Calculated properties

Compound, System, Theory, Remark, Adsorption energy before reaction (negative if bound) [eV], ΔE_rxn from the separated reactants to the separated products [eV], "Reaction energy at the most stable site found, from separated reactants to separated products [eV]", "Energy of reaction from isolated reactants to adsorbed products, before any product desorbs [eV]", Product desorption energy [eV]
amorphous SiO2 with 4.1 OH per nm², "reaction O-H* + SiH3(NMe2) → O-SiH3* + HNMe2 (first ligand exchange), 1.45 nm² cell", ωB97M-V//r2SCAN+rVV10, not checked against measurements; one patch of a glass that a learned potential made, -0.78, -0.60, -0.73, -1.26, 0.66